{"compound": "yttrium nickel silicide (YNi2Si2)", "space_group": "I4/mmm", "method": "DFT (r2SCAN)", "density [g/cm³]": 5.89, "energy above competing phases [meV/atom]": -60, "cohesive energy [eV/atom]": 5.43, "states at Fermi level [per eV per atom]": 0.60}
{"compound": "barium magnesium vanadium oxide (BaMg2V2O8)", "space_group": "P-3", "method": "r2SCAN+U", "density [g/cm³]": 3.14, "energy above competing phases [meV/atom]": 62}
{"compound": "intermetallic Na3Au2Sn", "space_group": "Fmm2", "method": "DFT (r2SCAN)", "density [g/cm³]": 6.91, "energy above competing phases [meV/atom]": 26, "states at Fermi level [per eV per atom]": 0.24}
{"compound": "Y2AuTe", "space_group": "Cmcm", "method": "DFT (r2SCAN)", "density [g/cm³]": 7.79, "energy above competing phases [meV/atom]": 28, "cohesive energy [eV/atom]": 4.73, "states at Fermi level [per eV per atom]": 0.48}
{"compound": "intermetallic La2Pd2Ga", "space_group": "P4/mbm", "method": "DFT (r2SCAN)", "density [g/cm³]": 7.84, "energy above competing phases [meV/atom]": 44, "cohesive energy [eV/atom]": 4.61, "states at Fermi level [per eV per atom]": 0.64}
{"compound": "lutetium zinc germanide (LuZnGe2)", "space_group": "P4/mmm", "method": "DFT (r2SCAN)", "density [g/cm³]": 8.81, "energy above competing phases [meV/atom]": 141, "cohesive energy [eV/atom]": 3.75, "states at Fermi level [per eV per atom]": 0.35}
{"compound": "manganese iron oxide (MnFe3O5)", "space_group": "Cmcm", "method": "r2SCAN+U", "density [g/cm³]": 5.45, "energy above competing phases [meV/atom]": 52}
{"compound": "erbium chromium carbide (Er2Cr2C3)", "space_group": "C2/m", "method": "DFT (r2SCAN)", "density [g/cm³]": 8.59, "energy above competing phases [meV/atom]": -21, "states at Fermi level [per eV per atom]": 0.37}
{"compound": "intermetallic ScZnIn2", "space_group": "P4/mmm", "method": "r2SCAN+rVV10", "density [g/cm³]": 7.07, "energy above competing phases [meV/atom]": -2, "cohesive energy [eV/atom]": 3.20, "states at Fermi level [per eV per atom]": 0.30}
{"compound": "Ba7O32PdSr8", "space_group": "P1", "method": "r2SCAN0", "density [g/cm³]": 5.15, "energy above competing phases [meV/atom]": 58}
{"compound": "intermetallic Ta2CrRe", "space_group": "Fm-3m", "method": "DFT (r2SCAN)", "density [g/cm³]": 15.99, "energy above competing phases [meV/atom]": 71, "cohesive energy [eV/atom]": 6.97, "states at Fermi level [per eV per atom]": 0.56}
{"compound": "silver indium chromium sulfide (AgInCr4S8)", "space_group": "F-43m", "method": "DFT (r2SCAN)", "density [g/cm³]": 4.24, "energy above competing phases [meV/atom]": -41, "cohesive energy [eV/atom]": 4.01}